| crystal | system | functional | remark | result |
|---|---|---|---|---|
| reaction AlH3(N(CH3)3)* → AlH3* + N(CH3)3* on Al/Ni-terminated NiAl(110) precovered with 1.2 iPr-dad per nm² | 1.64 nm² cell, iPr-dad: 1,4-diisopropyl-1,4-diazabutadiene | RPBE//rev-vdW-DF2 | the barrier may be too high, as the path starts above the reactants' lowest state | intrinsic activation energy of the surface step, from the adsorbed reactant 0.76 eV; transition-state energy relative to the gas-phase reactant 0.64 eV |
| reaction MoO2(acac)2* → MoO2(CH3C(O)CC(CH3)O)(acac)* + H* on Mo(110) precovered with 4.6 O per nm² | 1.75 nm² cell, acac: acetylacetonate | r2SCAN+rVV10//rev-vdW-DF2 | the same calculation in rev-vdW-DF2 missed its lab check on clean surfaces' barriers | intrinsic activation energy of the surface step, from the adsorbed reactant 0.67 eV; transition-state energy relative to the gas-phase reactant -5.48 eV; E<sub>TS</sub>(covered) − E<sub>TS</sub>(clean), both relative to the gas phase 0.50 eV |
| reaction H2* → 2 H* on Al/Sc-terminated Al3Sc(111) precovered with 16.4 Al per nm² | periodic surface cell of 1.16 square nanometres | RPBE//rev-vdW-DF2 | - | intrinsic activation energy of the surface step, from the adsorbed reactant 0.93 eV; transition-state energy relative to the gas-phase reactant 0.94 eV |
| elementary step *CH<sub>3</sub>CH(CH<sub>3</sub>)OH → *CH<sub>3</sub>CH(CH<sub>2</sub>)OH + *H on Rh(111) in the presence of 1.9 adsorbed MeCp per nm² | periodic surface cell of 1.57 square nanometres | rev-vdW-DF2 | this method missed its lab check on clean surfaces' barriers | intrinsic activation energy of the surface step, from the adsorbed reactant 0.73 eV |
| dissociation of adsorbed (CH<sub>3</sub>)<sub>3</sub>CNH<sub>2</sub> into adsorbed CH<sub>3</sub>C(CH<sub>2</sub>)(CH<sub>3</sub>)NH<sub>2</sub> and H on F-precovered Ru(0001) (11.8 F atoms per nm²) | periodic surface cell of 1.02 square nanometres | r2SCAN+rVV10//rev-vdW-DF2 | the same calculation in rev-vdW-DF2 missed its lab check on clean surfaces' barriers; the barrier may be too high, as the path starts above the reactants' lowest state | intrinsic activation energy of the surface step, from the adsorbed reactant 1.23 eV; E<sub>TS</sub>(covered) − E<sub>TS</sub>(clean), both relative to the gas phase 0.29 eV |
| (CH3)2NNH2* → CH3N(CH2)NH2* + H* on acac-precovered Ir(111) (3.1 acac/nm²) | 1.61 nm² cell, acac: acetylacetonate | RPBE//rev-vdW-DF2 | the layer has a lower arrangement that the search missed; the layer rearranges into a higher form than its reference, and a lower one may exist; the search may have missed a lower arrangement of the layer; the reactant is unbound in this method, so this means little | intrinsic activation energy of the surface step, from the adsorbed reactant 2.35 eV |
| IrCl(CO)<sub>3</sub>* → Ir(CO)<sub>3</sub>* + Cl* on H-precovered Al/Ir-terminated IrAl(110) (7.8 H/nm²) | periodic surface cell of 1.02 square nanometres | rev-vdW-DF2 | this method missed its lab check on clean surfaces' barriers; a bond is so stretched that an adsorbate may be little more than its pieces; an adsorbed state may be short-lived | intrinsic activation energy of the surface step, from the adsorbed reactant 0.26 eV |
| the reaction CuH* → Cu* + H* on Al/Cu-terminated θ-CuAl2(101) | - | optB88-vdW//rev-vdW-DF2 | the same calculation in rev-vdW-DF2 missed its lab check | intrinsic activation energy of the surface step, from the adsorbed reactant 0.11 eV |
| the reaction Co(CH2CHCH2)(CO)3* → Co(CH2CHCH)(CO)3* + H* on Co/Si-terminated CoSi(100) precovered with 5.1 I per nm² | 1.56 nm² cell | optB88-vdW//rev-vdW-DF2 | the same calculation in rev-vdW-DF2 missed its lab check on clean surfaces' barriers | intrinsic activation energy of the surface step, from the adsorbed reactant 1.93 eV; transition-state energy relative to the gas-phase reactant 1.39 eV |
| elementary step CHCCHCHC* + * → CCHCHC* + CH* on Al-terminated Ni<sub>2</sub>Al<sub>3</sub>(10-11) | - | RPBE//rev-vdW-DF2 | - | intrinsic activation energy of the surface step, from the adsorbed reactant 1.43 eV |
| reaction TiBr4* → TiBr3* + Br* on Al-terminated γ-TiAl(110) precovered with 8.8 CH3 per nm² | periodic surface cell of 1.37 square nanometres | r2SCAN+rVV10//rev-vdW-DF2 | the same calculation in rev-vdW-DF2 missed its lab check on clean surfaces' barriers; the surface itself rearranges; the energy of spin polarization is rev-vdW-DF2's; the layer rearranges into a lower form than its reference; counts from the reactant's rearranged layer; the top may be too high, as its layer is in a higher form than the reactant's; the search may have missed a lower arrangement of the layer; may include a further rebuilding of the surface; the layer is metastable; only an estimate, as no saddle converged; the slab's lower magnetic state isn't used | intrinsic activation energy of the surface step, from the adsorbed reactant 0.84 eV |
| reaction MoH2Cp2* → MoH2(cyclo[CCHCHCHCH])(Cp)* + H* on Mo/Si-terminated tetragonal MoSi2(110) | - | rev-vdW-DF2 | this method missed its lab check | intrinsic activation energy of the surface step, from the adsorbed reactant 0.43 eV; transition-state energy relative to the gas-phase reactant -2.40 eV |
| the reaction HCO* → CH* + O* on Sc/Si-terminated ScSi(010) (axes c < a < b) | - | RPBE//rev-vdW-DF2 | - | intrinsic activation energy of the surface step, from the adsorbed reactant 0.76 eV |
| scission of surface-bound SiI<sub>3</sub>OCH(CH<sub>3</sub>)<sub>2</sub> into surface-bound CH<sub>3</sub>CH(CH<sub>3</sub>)O and SiI<sub>3</sub> on the Si/Ti termination of Ti<sub>5</sub>Si<sub>3</sub>(0001) | - | rev-vdW-DF2 | this method missed its lab check; the program warned about an electronic state; an adsorbate has partly split; it probably has a faster way to split; further bonds break past the saddle | intrinsic activation energy of the surface step, from the adsorbed reactant 0.52 eV |
| the reaction AlClI3* → AlI3* + Cl* on Al-terminated D023-ZrAl3(110) | - | optB88-vdW//rev-vdW-DF2 | the same calculation in rev-vdW-DF2 missed its lab check; an earlier saddle may be higher | intrinsic activation energy of the surface step, from the adsorbed reactant 0.69 eV |
| SiH<sub>3</sub>Cl* → SiH<sub>3</sub>* + Cl* on Ni/Si-terminated NiSi(111) with 0.6 iPr-dad per nm² | 1.54 nm² cell, iPr-dad: 1,4-diisopropyl-1,4-diazabutadiene | rev-vdW-DF2 | this method missed its lab check on clean surfaces' barriers; an adsorbed state may be short-lived; the saddle is mainly another motion than the bond's breaking; further bonds break past the saddle | intrinsic activation energy of the surface step, from the adsorbed reactant 0.15 eV |
| reaction Al(CH3CH(CH2)CH3)(hfac)* → Al(hfac)* + CH3CH(CH2)CH3* on Al/Cu-terminated η2-CuAl(001) (axes b < c < a) | hfac: hexafluoroacetylacetonate | RPBE//rev-vdW-DF2 | - | intrinsic activation energy of the surface step, from the adsorbed reactant 1.90 eV |
| surface step Ru(CH<sub>3</sub>CH(CH<sub>2</sub>)CH<sub>3</sub>)Cl<sub>3</sub>* → Ru(CH<sub>3</sub>C(CH<sub>2</sub>)CH<sub>3</sub>)Cl<sub>3</sub>* + H* on the Al/Ru-terminated RuAl(110) slab | - | r2SCAN+rVV10//rev-vdW-DF2 | the same calculation in rev-vdW-DF2 missed its lab check; close to its periodic image, so may depend on the cell's size; the slab's lower magnetic state isn't used | intrinsic activation energy of the surface step, from the adsorbed reactant 0.57 eV |
| reaction Ni(CH2CHCH2)(Cp)* → Ni(CH2CHCH)(Cp)* + H* on Ni-terminated δ-Ni2Si(100) (axes b < a < c) | - | rev-vdW-DF2 | this method missed its lab check; an adsorbate's ring lies on the surface, and has nearly left its metal | intrinsic activation energy of the surface step, from the adsorbed reactant 0.45 eV |
| reaction Mo(CH3NCH2)(N(CH3)2)3* → Mo(N(CH3)2)3* + CH3NCH2* on Si-terminated Mo5Si3(110) | - | RPBE//rev-vdW-DF2 | further bonds break past the saddle | intrinsic activation energy of the surface step, from the adsorbed reactant 1.11 eV |
| the reaction WCl6* → WCl5* + Cl* on Si-terminated tetragonal WSi2(112) precovered with 4.8 CH3 per nm² | 1.24 nm² cell | RPBE//rev-vdW-DF2 | includes a transfer of charge that depends on the cell, and is probably overstated; the barrier may be too high, as the path starts above the reactants' lowest state; the layer rearranges into a higher form than its reference, and a lower one may exist; the reactant is unbound in this method, so this means little | intrinsic activation energy of the surface step, from the adsorbed reactant 0.72 eV |
| the reaction Hf(NH3)Cl3* → Hf(NH3)Cl2* + Cl* on Hf/N-terminated HfN(100) | - | RPBE//rev-vdW-DF2 | - | intrinsic activation energy of the surface step, from the adsorbed reactant 0.37 eV |
| the reaction Ta(CH3OH)(CH3O)4(NH2)* → Ta(CH3O)4(NH2)* + CH3OH* on N-terminated ε-TaN(10-11) | - | rev-vdW-DF2 | this method missed its lab check | intrinsic activation energy of the surface step, from the adsorbed reactant 0.30 eV |
| the reaction Ni(CH3C(O)CHC(CH2)O)(acac)* → Ni(acac)* + CH3C(O)CHC(CH2)O* on Si-terminated NiSi2(111) | acac: acetylacetonate | r2SCAN+rVV10//rev-vdW-DF2 | the same calculation in rev-vdW-DF2 missed its lab check; the barrier may be far too high, as the path may not begin at the reactant's lowest pose | intrinsic activation energy of the surface step, from the adsorbed reactant 0.57 eV |
| decomposition of surface-bound Si<sub>3</sub>H<sub>8</sub> to surface-bound SiH<sub>3</sub>SiH<sub>2</sub>SiH<sub>2</sub> and H on Si-terminated CoSi<sub>2</sub>(111) bearing a Cp precoverage of 4.0 per nm² | periodic surface cell of 1.49 square nanometres | optB88-vdW//rev-vdW-DF2 | the same calculation in rev-vdW-DF2 missed its lab check on clean surfaces' barriers; the layer has a lower arrangement that the search missed | intrinsic activation energy of the surface step, from the adsorbed reactant 1.35 eV; transition-state energy relative to the gas-phase reactant 0.61 eV |
| reaction cyclo[CH(CH<sub>3</sub>)CH<sub>2</sub>N(CH<sub>3</sub>)<sub>2</sub>SiHO]* → SiHN(CH<sub>2</sub>CH(CH<sub>3</sub>)(O))(CH<sub>3</sub>)<sub>2</sub>* on Ni(111) | - | RPBE//rev-vdW-DF2 | - | intrinsic activation energy of the surface step, from the adsorbed reactant 1.61 eV |
| reaction ZrCpCl* → Zr(Cp)* + Cl* on Si-terminated ZrSi2(021) (axes c < a < b) | - | optB88-vdW//rev-vdW-DF2 | the same calculation in rev-vdW-DF2 missed its lab check | intrinsic activation energy of the surface step, from the adsorbed reactant 0.67 eV |
| bromine transfer to the surface (MoBr<sub>3</sub>* → MoBr<sub>2</sub>* + Br*) on Si-terminated Mo<sub>3</sub>Si(110) with an initial Si adatom density of 17.7 nm⁻² | periodic surface cell of 1.35 square nanometres | RPBE//rev-vdW-DF2 | the surface itself rearranges; an adsorbed state may be short-lived; the search may have missed a lower arrangement of the layer | intrinsic activation energy of the surface step, from the adsorbed reactant 0.01 eV |
| decomposition of adsorbed SiCl<sub>3</sub> to adsorbed SiCl<sub>2</sub> and adsorbed Cl on silicon-terminated HfSi(210) (indexed with b < c < a) | - | rev-vdW-DF2 | this method missed its lab check | intrinsic activation energy of the surface step, from the adsorbed reactant 0.08 eV |
| AlH(CH<sub>3</sub>)<sub>2</sub>(ads) → Al(CH<sub>3</sub>)<sub>2</sub>(ads) + H(ads) on Al<sub>3</sub>Ta(110) (Al termination, Br precoverage 7.2 nm⁻²) | periodic surface cell of 1.4 square nanometres | optB88-vdW//rev-vdW-DF2 | the same calculation in rev-vdW-DF2 missed its lab check on clean surfaces' barriers; the surface itself rearranges; the layer rearranges into a lower form than its reference; the layer has a lower arrangement that the search missed; the barrier may be too high, as the path starts above the reactants' lowest state; the saddle has no imaginary mode on a rigid slab; counts from the reactant's rearranged layer; the top may be too high, as its layer is in a higher form than the reactant's; may include a further rebuilding of the surface | intrinsic activation energy of the surface step, from the adsorbed reactant 1.27 eV |
| reaction H2* → 2 H* on Si-terminated TaSi2(10-12) precovered with 15.7 H per nm² | periodic surface cell of 1.53 square nanometres | optB88-vdW//rev-vdW-DF2 | the same calculation in rev-vdW-DF2 missed its lab check on clean surfaces' barriers; the surface itself rearranges; the layer rearranges into a lower form than its reference; the layer has a lower arrangement that the search missed; counts from the reactant's rearranged layer; the search may have missed a lower arrangement of the layer; DFT didn't follow the whole path | intrinsic activation energy of the surface step, from the adsorbed reactant 1.07 eV |
| reaction Pt(CH3)2(CO)2* → Pt(CH3)(CO)2* + CH3* on Si-terminated PtSi(011) (axes b < a < c) precovered with 17.7 Pt per nm² | periodic surface cell of 1.58 square nanometres | rev-vdW-DF2 | this method missed its lab check on clean surfaces' barriers; an adsorbed state may be short-lived; it may split as it lands | intrinsic activation energy of the surface step, from the adsorbed reactant 0.50 eV |